{"formula": "bare W(110)", "case": "surface W atom (bonded to 10 W, and to O and C of the adsorbate; 0.2 Å above the adsorbate-free surface's top heavy atom) beside intact adsorbed CO2, coverage 0.88 per nm²", "xc": "r2SCAN on r2SCAN+rVV10 geometries", "remark": "at best metastable, as a reacted form is lower", "Bader charge of W (ground state) [e]": 0.44, "Bader charge of W (with the core hole, counting its charge) [e]": -0.12}
{"formula": "Σ13 (431)[-111] symmetric tilt grain boundary in diamond-cubic Ge", "xc": "r²SCAN", "radius of the largest interstitial hole, to the nearest nucleus [Å]": 2.80}
{"formula": "O(2×2)/Ru(0001) surface with hcp-site O at 1/4 ML coverage", "case": "Si atom (in ClHSi; bonded to H and Cl, and to O and Ru of the surface) of reacted SiH2Cl2 (split into ClHSi (on O and Ru), H (on Ru) and Cl (on Ru)), coverage 0.99 × 10¹⁴ cm⁻²", "xc": "r2SCAN on r2SCAN+rVV10 geometries", "remark": "other products may be lower", "Bader charge of Si (ground state) [e]": 2.28, "Bader charge of Si (with the core hole, counting its charge) [e]": 1.53, "adsorbate's gain of Bader electrons with the core hole (which overstates the charge transfer)": 1.25}
{"formula": "zircon-type hafnium orthosilicate", "case": "Si_Hf center, charge +2, spin 1, about C1 symmetry, nucleus: Si with 4 O at 1.57 to 1.67 Å, 3.29 Å from the atom with the most spin", "xc": "HSE", "remark": "a lower, rearranged state exists", "net spin on the atom (in its Voronoi cell) [electrons]": -0.014, "net s spin on the atom (in its PAW sphere) [electrons]": -0.003, "net p spin on the atom (in its PAW sphere) [electrons]": -0.010, "net d spin on the atom (in its PAW sphere) [electrons]": -0.004}
{"formula": "w-Zn0.67Mg0.33O:Sr with Sr at 8.33% of cation sites", "case": "stress-free, one Zn28Mg16Sr4O48 SQS, most favourable unconstrained ferroelectric reversal path identified in a cell of 48 f.u.", "xc": "DFT-LDA", "remark": "not checked against measurements", "switching barrier [meV per formula unit]": 49.1}
{"formula": "m-hafnium dioxide", "case": "Hf_i center, total spin moment of 0 μB in the 0 charge state and 1 μB in the -1 charge state", "xc": "HSE", "remark": "the host also self-traps holes; such energies were too low in their lab check", "vertical emission energy if radiative (hole capture at charge -1) [eV]": 4.52}
{"formula": "Cu2Se2Tl", "sg": "I4/mmm", "case": "r²SCAN geometry", "xc": "r²SCAN", "mean Fermi velocity [×10⁵ m/s]": 4.27}
{"formula": "SiI(a) → I(a) + Si(a) on the Mo3Si(110) surface terminated by Si", "xc": "optB88-vdW//rev-vdW-DF2", "remark": "not checked against measurements", "reaction energy (each species adsorbed separately) [eV]": -0.34}
{"formula": "clean Mo(110)", "case": "reaction Mo(cht)(CO)3 → Mo(cht)(CO)2* + CO* (Mo(cht)(CO)3 = tricarbonyl(cycloheptatriene)molybdenum) at a full inhibitor layer of butanal (bound by butanal → C4H7O* + ½ H2; 5.9 per nm²), cell footprint 1.54 nm², gas pressure set to 10 Pa", "xc": "transition-state theory on optB88-vdW//r2SCAN+rVV10", "remark": "not checked against measurements; from a constrained structure, not a true saddle; the final products' energy is unknown; with estimated vibrations", "log10 of the net rate per site in s⁻¹, ignoring competing reactions (150 °C)": -51.0, "log10 of the net rate per site in s⁻¹, ignoring competing reactions (250 °C)": -42.1, "log10 of the net rate per site in s⁻¹, ignoring competing reactions (350 °C)": -36.0}
{"formula": "NiSi (nickel monosilicide)", "sg": "Pnma", "case": "He_i migration, migrating helium ejects and replaces a lattice silicon atom, in the [100] direction, where transport is slowest", "xc": "r2SCAN+rVV10 + harmonic transition-state theory on rescaled r2SCAN geometries and vibrations", "remark": "not checked against measurements; most of the impurity would be trapped at vacancies, so a measured diffusivity would be lower", "log10 of the diffusivity in m²/s (100 °C)": -20.3, "log10 of the diffusivity in m²/s (400 °C)": -13.9, "log10 of the diffusivity in m²/s (800 °C)": -11.0, "activation energy of diffusion (Arrhenius slope at 400 °C) [eV]": 1.06, "log10 of the diffusion prefactor D0 in m²/s (400 °C)": -6.0}
{"formula": "polar orthorhombic zirconium oxide", "case": "Ge_Zr center", "xc": "DD-RSH-CAM", "remark": "the carriers may be the host's own; a charge may not be stable; a further charge may be stable", "highest stable charge [e]": 2}
{"formula": "low-density a-InGaZnO4 (ρ = 4.75 g/cm³)", "case": "O atom (bonded to 2 In and 1 Ga; 3.48 Å from the defect) at an O vacancy holding one H (charge +1; as H on metal; the missing O was bonded to 2 In and 1 Ga; nearest metals Ga at 1.8 Å, In at 2.3 Å, In at 2.7 Å, Zn at 3.2 Å and In at 3.5 Å)", "xc": "LAK on r2SCAN geometries", "remark": "such values missed their lab check; a learned potential made the glass", "quadrupole coupling C_Q of ¹⁷O [MHz]": 4.45}